First-principles data

auricupride (Cu₃Au) by BLYP -> elastic constant C33 138 GPa, elastic constant C44 39.4 GPa, elastic constant C66 39.4 GPa; vs experiment: C44 66.3 GPa (single crystal)
Ti2GaN [P63/mmc] by MS2 -> formation energy -1.3 eV/atom
spinel ZnCr₂O₄ by r²SCANh -> elastic constant C33 291 GPa, elastic constant C44 98.0 GPa, elastic constant C66 98.0 GPa
orthorhombic CsNbB₂O₆ [#31], using the r²SCAN-relaxed structure by G₀W₀@HSE06 -> calculated band gap 6.2 eV